First-principles data

1. Au4GaSnSb2 in I4/mmm, (100) surface, 11.2 Å film: PBEsol electronic density of states near the Fermi level (within about 0.2 eV) 0.478 states/eV per atom
2. FeSrN<sub>2</sub> in P2<sub>1</sub>/c, (110) slab, film 8.8 angstroms in thickness: r2SCAN electronic density of states near the Fermi level (within about 0.2 eV) 0.518 states/eV per atom